DFT results

orthorhombic Na2CdO2 (space group #45) / DFT (r2SCAN) / calculated density 4.24 g/cm^3 / energy relative to the most stable decomposition products 48 meV atom⁻¹ / crystal binding energy relative to isolated atoms 3.08 eV atom⁻¹
triclinic potassium triborate (space group #1), non-spin-polarized / r²SCAN+rVV10 / volume 10.6 A^3/atom